First-principles data

Compound & Symmetry & Theory & Specific heat capacity at constant volume c_V (T = 298 K) [J/g·K] \\
\hline
cubic B₃N₆NaSr₄ & Im3̄m & DFT-r2SCAN & 0.530 \\
Cs2La2PaSe6 & C2/m & r2SCAN+rVV10 & 0.214 \\